{"compound": "monoclinic InAl7N8", "space_group": "Cm", "system": "strontium incorporated on the indium sublattice, ordered alloy", "method": "r²SCAN", "remark": "the spin is unsure", "number of unpaired electrons per defect of charge +1": 2, "number of unpaired electrons per defect of charge 0": 1, "number of unpaired electrons per defect of charge -1": 0.0, "μ_Sr in the PAW sphere at defect charge state q = +1 [μ_B]": 0.19}
{"compound": "MgZn3Se4", "space_group": "P-43m", "system": "Cu on Zn's site, an ordered alloy", "method": "r²SCAN", "remark": "the spin is unsure", "number of unpaired electrons per defect of charge +1": 2, "number of unpaired electrons per defect of charge 0": 1, "number of unpaired electrons per defect of charge -1": 0.0, "μ_Cu in the PAW sphere at defect charge state q = +1 [μ_B]": 0.46, "μ_Cu in the PAW sphere at defect charge state q = 0 [μ_B]": 0.38}
{"compound": "rutile germanium oxide", "system": "platinum incorporated on the germanium sublattice", "method": "r²SCAN", "remark": "the spin is unsure", "number of unpaired electrons per defect of charge +1": 1, "number of unpaired electrons per defect of charge 0": 0.0, "μ_Pt in the PAW sphere at defect charge state q = +1 [μ_B]": 0.35}
{"compound": "cubic Ga7AlAs8", "space_group": "F-43m", "system": "barium incorporated on the aluminum sublattice, ordered alloy", "method": "r²SCAN", "number of unpaired electrons per defect of charge +1": 0.0, "number of unpaired electrons per defect of charge 0": 1, "number of unpaired electrons per defect of charge -1": 0.0}
{"compound": "MgZn7Se8", "space_group": "F-43m", "system": "C on Zn's site, an ordered alloy, on the 24g site with 4 Se neighbours at a mean 2.46 Å", "method": "r²SCAN", "number of unpaired electrons per defect of charge +2": 0.0, "number of unpaired electrons per defect of charge +1": 1, "number of unpaired electrons per defect of charge 0": 0.0, "number of unpaired electrons per defect of charge -1": 1, "μ_C in the PAW sphere at defect charge state q = +1 [μ_B]": 0.41, "μ_C in the PAW sphere at defect charge state q = -1 [μ_B]": 0.45}
{"compound": "ferroelectric lithium metaniobate", "system": "silver incorporated on the niobium sublattice", "method": "r²SCAN", "remark": "the spin is unsure", "number of unpaired electrons per defect of charge -4": 0.0, "μ_Ag in the PAW sphere at defect charge state q = +6 [μ_B]": 0.07, "μ_Ag in the PAW sphere at defect charge state q = +4 [μ_B]": 0.14, "μ_Ag in the PAW sphere at defect charge state q = +3 [μ_B]": 0.16, "μ_Ag in the PAW sphere at defect charge state q = -1 [μ_B]": 0.31, "μ_Ag in the PAW sphere at defect charge state q = -3 [μ_B]": 0.46}
{"compound": "YAG (yttrium aluminium garnet)", "system": "niobium incorporated on the yttrium sublattice", "method": "r²SCAN", "remark": "the spin is unsure", "number of unpaired electrons per defect of charge +2": 0.0, "number of unpaired electrons per defect of charge +1": 1, "number of unpaired electrons per defect of charge 0": 2, "number of unpaired electrons per defect of charge -1": 1, "μ_Nb in the PAW sphere at defect charge state q = +1 [μ_B]": 0.79, "μ_Nb in the PAW sphere at defect charge state q = 0 [μ_B]": 1.51}
{"compound": "cubic InAl3As4", "space_group": "P-43m", "system": "palladium incorporated on the aluminum sublattice, ordered alloy", "method": "r²SCAN", "remark": "the spin is unsure", "number of unpaired electrons per defect of charge +1": 0.0, "number of unpaired electrons per defect of charge 0": 1, "number of unpaired electrons per defect of charge -2": 1, "μ_Pd in the PAW sphere at defect charge state q = 0 [μ_B]": 0.28}
{"compound": "cubic Al8SbAs7", "space_group": "F-43m", "system": "cadmium incorporated on the aluminum sublattice, ordered alloy, 16e site, 3 As + 1 Sb neighbours at a mean 2.49 Å", "method": "r²SCAN", "number of unpaired electrons per defect of charge 0": 1, "number of unpaired electrons per defect of charge -1": 0.0}
{"compound": "trigonal Te", "space_group": "P3121", "system": "interstitial Mn", "method": "r2SCAN+rVV10", "remark": "a lower state may be missing", "number of unpaired electrons per defect of charge +2": 5, "number of unpaired electrons per defect of charge +1": 4, "μ_Mn in the PAW sphere at defect charge state q = +2 [μ_B]": 4.20, "μ_Mn in the PAW sphere at defect charge state q = +1 [μ_B]": 3.95}
{"compound": "alpha-GeSe", "space_group": "Pnma", "system": "vanadium (V, which isn't a vacancy) on Ge's site", "method": "r2SCAN+rVV10", "number of unpaired electrons per defect of charge 0": 3, "number of unpaired electrons per defect of charge -2": 3, "μ_V in the PAW sphere at defect charge state q = 0 [μ_B]": 2.52, "μ_V in the PAW sphere at defect charge state q = -2 [μ_B]": 2.39}
{"compound": "cubic scandium(III) oxide", "system": "rhenium incorporated on the scandium sublattice, 8a site, CN = 6 (O), d_avg = 2.12 Å", "method": "r²SCAN", "remark": "the spin is unsure", "number of unpaired electrons per defect of charge +4": 0.0, "number of unpaired electrons per defect of charge +3": 1, "number of unpaired electrons per defect of charge +2": 2, "number of unpaired electrons per defect of charge +1": 3, "number of unpaired electrons per defect of charge 0": 2, "number of unpaired electrons per defect of charge -1": 1}
{"compound": "cubic boron monoarsenide", "space_group": "F-43m", "system": "palladium incorporated on the boron sublattice", "method": "r²SCAN", "remark": "the spin is unsure", "number of unpaired electrons per defect of charge +1": 0.0, "number of unpaired electrons per defect of charge 0": 1, "number of unpaired electrons per defect of charge -1": 0.0, "μ_Pd in the PAW sphere at defect charge state q = 0 [μ_B]": 0.27}
{"compound": "2H-molybdenum(IV) telluride", "space_group": "P63/mmc", "system": "tantalum interstitial", "method": "r2SCAN+rVV10", "remark": "the spin is unsure; a lower state may be missing", "number of unpaired electrons per defect of charge 0": 1, "number of unpaired electrons per defect of charge -1": 0.0, "μ_Ta in the PAW sphere at defect charge state q = 0 [μ_B]": 0.11}
{"compound": "orthorhombic Si2CN4 (silicon carbodiimide nitride)", "space_group": "Aea2", "system": "zirconium incorporated on the carbon sublattice", "method": "r²SCAN", "remark": "the spin is unsure", "number of unpaired electrons per defect of charge +2": 0.0, "number of unpaired electrons per defect of charge +1": 1, "number of unpaired electrons per defect of charge 0": 0.0}
{"compound": "B-tantalum(V) oxide", "system": "palladium incorporated on the tantalum sublattice", "method": "r²SCAN", "remark": "the spin is unsure", "number of unpaired electrons per defect of charge +2": 3, "number of unpaired electrons per defect of charge +1": 2, "number of unpaired electrons per defect of charge 0": 1, "number of unpaired electrons per defect of charge -1": 0.0, "number of unpaired electrons per defect of charge -2": 1, "number of unpaired electrons per defect of charge -3": 2}